Simulation summary

formula; space group; functional; maximum long-time d-shell magnetic moment in the paramagnetic phase [μB]; instantaneous d-shell moment (maximum over sites) [μB]
MnPtCu2; I4/mmm, No. 139; PBEsol+DMFT; 3.787; 3.900